DFT results

[r2SCAN+rVV10] Cs2Au2TiTe4 in C222: electron effective mass along the a axis = 0.54 m0, conduction-band effective mass along c = 0.82 m0, electron effective mass along the b axis = 1.1 m0
[r2SCAN+rVV10] BiSn2In in R3m, No. 160: intraband plasma frequency = 7.10 eV, root-mean-square Fermi velocity = 11.3 ×10⁵ m/s, product of electrical resistivity ρ and carrier mean free path λ = 11.9 ×10⁻¹⁶ Ω m², ωp,min = 5.75 eV, largest principal plasma frequency = 9.23 eV, ρ0λ along the best axis = 7.48 ×10⁻¹⁶ Ω m²